DFT results

When an inhibitor layer of butanal (bound by butanal → C4H7O* + ½ H2) on Ru(0001) (clean surface) (surface cell area 1.57 nm²) is calculated with RPBE//r²SCAN+rVV10 (remark: r2SCAN+rVV10 missed its lab check on layers' densities and losses), the reaction energy per added molecule (from 0 to 0.6 per nm²) is 0.09 eV, the reaction energy per added molecule (from 0.6 to 1.3 per nm²) is 0.29 eV, the reaction energy per added molecule (from 1.3 to 1.9 per nm²) is -0.24 eV, the reaction energy per added molecule (from 1.9 to 2.5 per nm²) is 0.84 eV, the reaction energy per added molecule (from 2.5 to 3.2 per nm²) is 0.59 eV and the reaction energy per added molecule (from 3.2 to 3.8 per nm²) is 0.87 eV. When an ordered monolayer of the thiol C4H10S (R-SH → RS* + H*, R = butyl, H* on a surface anion) on bare monoclinic HfO2(001) substrate is calculated with BEEF-vdW on rev-vdW-DF2 geometries (remark: not checked against measurements; a small difference, which magnifies errors), the reaction energy per added molecule (on going from 2.53 to 3.79 per nm², negative if favourable) is -0.8 eV. When an inhibitor layer of phenylphosphonic acid (bound by PhPO3H2 → PC6H6O3* + ½ H2) on Cu(111) (clean surface) (surface cell area 1.48 nm²) is calculated with rev-vdW-DF2//r²SCAN+rVV10 (remark: r2SCAN+rVV10 missed its lab check on layers' densities and losses), the reaction energy per added molecule (from 0 to 0.7 per nm²) is -1.18 eV, the reaction energy per added molecule (from 0.7 to 1.3 per nm²) is -1.34 eV, the reaction energy per added molecule (from 1.3 to 2 per nm²) is -1.61 eV, the reaction energy per added molecule (from 2 to 2.7 per nm²) is -1.53 eV, the reaction energy per added molecule (from 2.7 to 3.4 per nm²) is -1.55 eV and the reaction energy per added molecule (from 3.4 to 4 per nm²) is -1.51 eV. We ran rev-vdW-DF2//r²SCAN+rVV10 on an inhibitor layer of aniline (bound by aniline → C6H6N* + H*) on unpassivated a-Al2O3 slab without adsorbates (surface cell area 1.11 nm²) (remark: r2SCAN+rVV10 missed its lab check on layers' densities and losses; one patch of a glass that a learned potential made) and found that its reaction energy per added molecule (from 0 to 0.9 per nm²) is -1.81 eV, its reaction energy per added molecule (from 0.9 to 1.8 per nm²) is -1.20 eV, its reaction energy per added molecule (from 1.8 to 2.7 per nm²) is -1.20 eV and its reaction energy per added molecule (from 2.7 to 3.6 per nm²) is -0.64 eV. We ran optB88-vdW//r²SCAN+rVV10 on an inhibitor layer of tris(dimethylamino)(methyl)silane (bound by SiMe(NMe2)3 + H* → SiC5H15N2* + C2H7N) on amorphous SiO2 film surface with an areal OH density of 4.1/nm² (surface cell area 1.45 nm²) (remark: r2SCAN+rVV10 missed its lab check on layers' densities and losses; one patch of a glass that a learned potential made; the slab has a lower form) and found that its reaction energy per added molecule (from 0 to 0.7 per nm²) is -1.59 eV, its reaction energy per added molecule (from 0.7 to 1.4 per nm²) is -1.42 eV and its reaction energy per added molecule (from 1.4 to 2.1 per nm²) is -0.79 eV. When an ordered monolayer of the phosphonic acid C8H19O3P (R-PO(OH)2 → RPO3* + H2, R = octyl) on clean TiN(100) surface is calculated with rev-vdW-DF2 (remark: not checked against measurements; a small difference, which magnifies errors), the reaction energy per added molecule (on going from 3.20 to 3.74 per nm², negative if favourable) is -1.4 eV and the reaction energy per added molecule (on going from 3.74 to 4.48 per nm², negative if favourable) is -2.6 eV. We ran rev-vdW-DF2 on an ordered monolayer of the phosphonic acid C4H11O3P (R-PO(OH)2 → RPO3H* + ½ H2, R = butyl) on adsorbate-free W(110) surface (remark: not checked against measurements; a small difference, which magnifies errors) and found that its reaction energy per added molecule (on going from 3.54 to 4.04 per nm², negative if favourable) is -3.2 eV and its reaction energy per added molecule (on going from 4.04 to 4.72 per nm², negative if favourable) is -3.8 eV. We ran rev-vdW-DF2//r²SCAN+rVV10 on an inhibitor layer of butanal (bound by butanal → C4H8O*) on Cu2O(100) with 5.6 bridging OH per nm² (a model of copper's native oxide) (1.43 nm² cell) (remark: r2SCAN+rVV10 missed its lab check on layers' densities and losses; sensitive to the site; this layer may not form) and found that its reaction energy per added molecule (from 0 to 0.7 per nm²) is -0.04 eV, its reaction energy per added molecule (from 0.7 to 1.4 per nm²) is -0.44 eV, its reaction energy per added molecule (from 1.4 to 2.1 per nm²) is -0.33 eV, its reaction energy per added molecule (from 2.1 to 2.8 per nm²) is -0.86 eV, its reaction energy per added molecule (from 2.8 to 3.5 per nm²) is -0.35 eV and its reaction energy per added molecule (from 3.5 to 4.2 per nm²) is -0.48 eV. When an inhibitor layer of 1,2-ethanedithiol (bound by ethanedithiol + NH2* → C2H5S2* + NH3) on amorphous Si3N4 with 4.3 NH2 and 4.3 NH per nm² (1.16 nm² cell) is calculated with r²SCAN+rVV10 (remark: this method missed its lab check on layers' densities and losses; one patch of a glass that a learned potential made; the slab has a lower form; this layer may not form), the reaction energy per added molecule (from 0 to 0.9 per nm²) is -0.49 eV, the reaction energy per added molecule (from 0.9 to 1.7 per nm²) is -0.35 eV, the reaction energy per added molecule (from 1.7 to 2.6 per nm²) is -0.39 eV, the reaction energy per added molecule (from 2.6 to 3.4 per nm²) is 0.06 eV and the reaction energy per added molecule (from 3.4 to 4.3 per nm²) is 0.30 eV.